Computed values

| formula | space group | case | theory | result |
|---|---|---|---|---|
| Ni2Ga2Sn | P-3m1 | -3% biaxial strain in the (0001) plane | GGA-PBEsol | density of states within about 0.2 eV of the Fermi energy 0.257 states/eV per atom; energy difference ΔE with respect to the unstrained lattice 18.77 meV atom⁻¹; average in-plane stress (σ_xx + σ_yy)/2 (tensile > 0) -6.577 GPa |
| AgCd2InS4 | I-42m | -4.5% biaxial strain in the (001) plane | r²SCAN+D3(BJ)-ATM | lowest Γ-point phonon frequency excluding acoustic modes (imaginary reported as negative) 34.71 1/cm |